Calculated properties

Q: What does r2SCAN on HSE06 geometries give for Be on Ga's site next to a vacancy of Ga in beta-Ga2O3 [C2/m] (charge -1, spin 1/2, on the Ga site with 4 O at a mean 1.84 Å and the Ga site with 6 O at a mean 2.00 Å, about C1 symmetry, nucleus: Ga with 6 O at 1.89 to 2.20 Å, 2.2 Å from the atom with the most spin) (remark: this charge is never the stable one; the ground state is unsure)?
A: The e²qQ/h for ⁶⁹Ga is 14.1 MHz and the spin-up minus spin-down electron count in the atom's Voronoi cell is 0.000 electrons.

Q: What does r2SCAN give for W self-diffusion along the coincidence interface of W(001) with TiN(001) (8:9 coincidence cell, rotation angle 45°, TiN strained by -0.2% and -0.2%) (remark: this method missed its lab check; an idealized interface; may depend on the cell's width)?
A: The migration energy of the W self-interstitial atom (SIA) in the [010] direction is 2.89 eV and the migration energy of the W self-interstitial atom (SIA) in the [1̄00] direction is 2.89 eV.

Q: What does r2SCAN molecular dynamics give for one impact of a neutral 50 eV Ar atom on AlN(0001) with 3/4 ML NH₂ and 1/4 ML NH₃ on the Al top layer (θ_i = 0°, impact parameters 0.88 Å to H (0.5 Å above the top) and 0.77 Å to H (0.3 Å above the top), T = 0 K, depth zero at the host's topmost atom and positive inward) (remark: one trajectory, not a mean)?
A: The projectile depth at 0.8 fs is -3.35 Å, the projectile depth at 5 fs is -2.70 Å, the projectile depth at 9.2 fs is -2.05 Å, the projectile depth at 13.5 fs is -1.44 Å, the projectile depth at 14.4 fs is -1.33 Å and the projectile depth at 19.3 fs is -0.82 Å.

Task: estimate the B3LYP-D4/C-PCM with 12 explicit outer waters result for [WO₂(C₂HO₄)₂(C₂H₂O₄)(H₂O)] dissolved in water (octahedral, singlet, ligand bound by 3 carboxyl O, protonated at carboxyl O ×4; ligand, in any protonation state: oxalate).
Answer: average distance from tungsten to the coordinated carboxyl oxygen 2.113 Å, average W=O bond length 1.723 Å, average W–O_w bond distance 2.147 Å, hydrogen-bond number N_HB (donor: solute, acceptor: outer waters) 4 and count of accepted hydrogen bonds from outer-sphere water 4

Q: What does r2SCAN give for a Zn atom (bonded to 3 O; to 4 O without the defect; 3.44 Å from the defect) at an O vacancy holding two H (charge +2; as one H on metal and a hydroxyl; the missing O was bonded to 2 In and 1 Ga; nearest metals Ga at 1.7 Å, In at 2.3 Å, In at 2.9 Å, In at 3.3 Å and Zn at 3.4 Å) in a-InGaZnO (In:Ga:Zn = 3:1:1) (remark: such values missed their lab check; a learned potential made the glass; includes a lasting rearrangement of the glass)?
A: The ⁶⁷Zn quadrupolar coupling constant C_Q is 46.2 MHz and the EFG asymmetry parameter η is 0.18.

Q: What does HSE06 ΔSCF on r2SCAN geometries give for an In atom (neighbours O at 2.10, 2.10, 2.15, 2.27, 2.34 and 2.34 Å; nearest metal Zn at 2.89 Å; 3.76 Å from the defect) at interstitial H (charge +1; as a hydroxyl; nearest metals Zn at 2.5 Å, Ga at 2.5 Å, Zn at 2.5 Å, In at 2.7 Å and In at 2.7 Å) in a-InGaZnO (In:Ga:Zn = 2:1:2) (remark: not checked against measurements; a learned potential made the glass; includes a lasting rearrangement of the glass; without the cell's charged background, about 0.2 eV higher per unit of positive charge)?
A: The In 3d BE shift vs. mean In BE of the defect-free film is -0.12 eV.

Task: estimate the r2SCAN ΔSCF on r2SCAN+rVV10 geometries result for a C atom (bonded to 2 F and C, and to Ta of the surface; C-F 1.38 to 1.42 Å, C-C 1.53 Å, C-surface Ta 2.27 Å) of intact adsorbed hexafluorobutadiene on bare, distorted (100) surface of cubic TaN (surface concentration Γ = 0.65 nm⁻²) (remark: not checked against measurements; the thin slab distorts; the surface is metastable, as it has a lower form; the slab is probably too thin, so it may be 0.4 eV off; at best metastable, as a reacted form is lower).
Answer: C 1s binding energy shift with respect to C bound to 2 F and another C in gaseous C₄F₆ (adsorbate-free surface's work function added) -4.57 eV, initial-state component of the C 1s binding-energy shift with respect to C bonded to 2 F and another C in the free C₄F₆ molecule (vacuum-referenced by adding the adsorbate-free surface's work function) -2.18 eV and final-state term of the C 1s CLS (ref. C bound to 2 F and C in C₄F₆ gas, adsorbate-free surface WF added) -2.39 eV

Task: estimate the PBEsol on r2SCAN geometries result for interstitially incorporated Sb in H-containing amorphous SiBCN (8% H) (averaged over the lowest-energy site in each cell) (remark: not checked against measurements; the glass is a bond-switching model; the guest binds to a flaw of the glass in some cells; an electronic state is unsure; charge or spin leaves the guest in some cells; this method may prefer other sites).
Answer: transition level ε(+/0) measured from the VBM 0.68 eV

Q: What does r2SCAN give for an O atom (bonded to 2 Ga and 1 Zn; 3.83 Å from the defect) at interstitial H (charge -1; as H on metal; nearest metals Zn at 1.7 Å, Ga at 1.7 Å, Zn at 2.8 Å, Ga at 3.1 Å and Ga at 3.1 Å) in a-GaZnO (Ga:Zn = 5:1) (remark: such values missed their lab check; a learned potential made the glass; usually not the lowest form at this charge)?
A: The ¹⁷O quadrupole coupling C_Q (eQV_zz/h) is 5.84 MHz and the EFG asymmetry parameter η is 0.58.

Task: estimate the transition-state theory on r2SCAN+rVV10 result for the reaction Mg(C5H5)2(g) → MgC5H5* + C5H5* (dissociative adsorption; MgC5H5 goes to the Ga atom and C5H5 to the As atom) at two top atoms that face each other across a trough (bare Ga and bare As) on GaAs(110) clean surface (1.35 nm² surface cell) (remark: this method missed its lab check on barriers; a lower path may exist).
Answer: log₁₀ of the first-order rate constant for crossing the barrier from an intermediate, in s⁻¹, at 400 °C -4.6, log₁₀ of the first-order rate constant for crossing the barrier from an intermediate, in s⁻¹, at 550 °C -1.3 and log₁₀ of the first-order rate constant for crossing the barrier from an intermediate, in s⁻¹, at 700 °C 1.0

Q: What does r2SCAN give for a Zn atom (bonded to 3 O and 1 H; to 4 O without the defect; 1.69 Å from the defect) at an O vacancy with one H 2.1 Å away (charge -1; as H on metal; the missing O was bonded to 1 Ga and 3 Zn; the metals nearest to the vacant site are Ga at 1.5 Å, Zn at 1.7 Å, Zn at 1.8 Å, Zn at 2.0 Å and Zn at 3.3 Å) in a-InGaZnO (In:Ga:Zn = 1:1:2) (remark: not checked against measurements; a learned potential made the glass; it may ionize in a larger cell; metals trap two of the electrons, and in HSE06 such forms are almost never as stable as charge +1; without the cell's charged background, about 0.2 eV higher per unit of positive charge; with the core hole its sign may differ)?
A: The Zn 1s BE shift (initial state only) vs. mean Zn BE of the defect-free film is 0.56 eV and the initial-state Zn 1s core-level binding energy shift relative to the same atom in the defect-free structure is 0.72 eV.

Q: What does ωB97M-V/C-PCM//B3LYP-D4 give for the aqueous wet-etch step in which HF breaks the Si-Cl bond of Si(SiH₃)₃-Cl (a cluster model for silicon previously etched with a halogen) (with 1 more explicit water and 1 M etchant, adduct-forming associative path) (remark: this method missed its lab check; in ωB97M-V/SMD it lies below a neighboring minimum, so is no barrier from that side)?
A: The activation free energy ΔG‡ from the isolated reactants to TS1 at 25 °C (H transfer with formation of the Si-F bond) is 54.5 kJ/mol.

Task: estimate the HSE06 result for Cl_O–Hf_Al in α-Al₂O₃ (charge +1, spin 1/2, about C1 symmetry, nucleus: O with 3 Al at 1.83 to 1.95 Å and 1 Hf at 2.08 Å, 2.08 Å from the atom with the most spin).
Answer: isotropic part of the ¹⁷O hyperfine tensor -3.26 MHz, electron–nuclear dipolar coupling constant T for ¹⁷O (A∥ = A_iso + 2T) -6.03 MHz, ¹⁷O C_Q -2.51 MHz, EFG asymmetry parameter η 0.71, spin-up minus spin-down electron count in the atom's Voronoi cell 0.065 electrons and l = 1 component of the spin population in the atom's PAW sphere 0.015 electrons

Task: estimate the harmonic transition-state theory on r2SCAN+rVV10//rev-vdW-DF2 result for the reaction Al(CH3)2(Cp)* → Al(CH3)2* + (Cp)* on Al-terminated θ-CuAl2(001) (remark: the same calculation in rev-vdW-DF2 missed its lab check on barriers; an adsorbate's ring lies on the surface, and has nearly left its metal; DFT didn't follow the whole path).
Answer: log₁₀ of the forward rate constant k_f (s⁻¹) at 200 °C 10.0, log₁₀ of the forward rate constant k_f (s⁻¹) at 300 °C 10.5 and log₁₀ of the forward rate constant k_f (s⁻¹) at 400 °C 10.8

Task: estimate the HSE06 result for Si_Y–V_O in cubic Y₂O₃ (charge +2, spin 1/2, on the Y site with 6 O at a mean 2.28 Å, about C1 symmetry, nucleus: Y with 5 O at 2.19 to 2.41 Å, 4.08 Å from the atom with the most spin) (remark: hardly checked against measurements for such a metal; the orbital term is left out, and may be large; the isotropic part lacks core polarization).
Answer: ⁸⁹Y hyperfine A-tensor eigenvalue of smallest magnitude -72.9 MHz, yttrium-89 principal hyperfine coupling of intermediate magnitude -73.3 MHz and largest-magnitude principal value of the ⁸⁹Y hyperfine tensor -88.6 MHz

Task: estimate the DD-RSH-CAM result for Te on Se's site in orthorhombic Sb2Se3 [Pnma] (on the 4c site with 3 Sb neighbours at a mean 2.87 Å).
Answer: nearest-neighbour Te–Se distance, charge state +2 2.57 Å, displacement of Te from the lattice site in charge state +2 0.76 Å, nearest-neighbour Te–Sb distance, charge state 0 2.86 Å and displacement of Te from the lattice site in charge state 0 0.12 Å

Q: What does HSE06 on r2SCAN geometries give for an O atom (bonded to 1 In and 2 Ga; 2.80 Å from the defect) at interstitial H (charge -1; as H on metal; nearest metals In at 1.8 Å, In at 3.0 Å, Ga at 3.1 Å, Ga at 3.2 Å and Ga at 3.2 Å) in a-InGaZnO (In:Ga:Zn = 1:4:1) (remark: such values missed their lab check; a learned potential made the glass; usually not the lowest form at this charge; includes a lasting rearrangement of the glass)?
A: The ¹⁷O quadrupole coupling C_Q (eQV_zz/h) is 5.99 MHz.

Q: What does LAK on r2SCAN geometries give for an O atom (bonded to 3 In and 1 Zn; 2.63 Å from the defect) at an O vacancy holding two H (charge +2; as one H on metal and a hydroxyl; the missing O was bonded to 2 In and 1 Zn; nearest metals Zn at 1.9 Å, In at 2.3 Å, In at 2.5 Å, Zn at 2.7 Å and In at 3.4 Å) in a-InZnO (In:Zn = 5:1) (remark: such values missed their lab check; a learned potential made the glass)?
A: The ¹⁷O quadrupole coupling C_Q (eQV_zz/h) is 0.88 MHz.

Task: estimate the rev-vdW-DF2 result for the band of the bend of OH bonded to Si (mixed with the Si-O stretch of OH bonded to Si; motion of the slab's own bonds; 7 modes per cell) at the reacting site after the step O-H* + HfCl4 → O-HfCl3* + HCl on 4H-SiC(0001), with one OH on each top Si atom (1.0 nm² cell) (remark: not checked against measurements; an idealized termination; the product may have lower forms).
Answer: infrared band strength per cell for out-of-plane polarisation 180 km/mol

Task: estimate the HSE06 result for the point defect Sb_Ga in luzonite Ga₃AlAs₄ (alloy with an ordered atomic arrangement).
Answer: transition level ε(2+/+) measured from the VBM 0.82 eV, transition level ε(2+/+) measured down from the CBM 0.85 eV, transition level ε(+/0) measured from the VBM 1.20 eV and transition level ε(+/0) measured down from the CBM 0.47 eV

Q: What does r2SCAN give for Zn2SnO4 (P4122) with Ge on 3.12% of the Zn sites (7.7×10²⁰ cm⁻³) (periodic array of neutral dopants, site beside 6 O, at the undoped r2SCAN lattice, site symmetry 2, no spin-orbit coupling) (remark: not checked against measurements; another form is close in energy, and other methods may prefer it; the Fermi level is uncertain)?
A: The E_F − E_C is 1.384 eV.

Q: What does RPBE//rev-vdW-DF2 give for the reaction MoO2(acac)2(g) + 6 SiH(CH3)3(g) → Mo(s) + 5 Si(CH3)3(OH)(g) + 3 CHCCCH(g) + SiO(g) + 7 H2(g) + CH4(g) (acac: acetylacetonate) (remark: this method missed its lab check, putting depositions too far uphill)?
A: The ΔE_elec of reaction is 11.82 eV, the reaction free energy at 200 °C with each gas at 1 bar is 3.53 eV, the reaction free energy at 300 °C with each gas at 1 bar is 2.08 eV and the reaction free energy at 400 °C with each gas at 1 bar is 0.60 eV.

Q: What does rev-vdW-DF2 give for the band of the scissor of CH2 bonded to C and Si (one mode per cell) at the reacting site after the step N-H* + Si(nPr)(OMe)3 → N-Si(nPr)(OMe)2* + MeOH on β-Si3N4(0001) with 6.0 NH2 and 6.0 NH per nm² (1.5 nm² cell) (remark: not checked against measurements; the product may have lower forms)?
A: The infrared band strength per cell for out-of-plane polarisation is 1.0 km/mol.

Task: estimate the B2GP-PLYP-D3(BJ)//ωB97X-D3(BJ) result for gaseous AsMe2(OSiMe3) (name: dimethyl(trimethylsiloxy)arsine) (remark: not checked against measurements; the ion is at best metastable).
Answer: adiabatic electron affinity (AEA) with the anion as a loose complex of fragments -0.33 eV and negative-ion vertical detachment energy (ion made up of loosely held fragments) 1.87 eV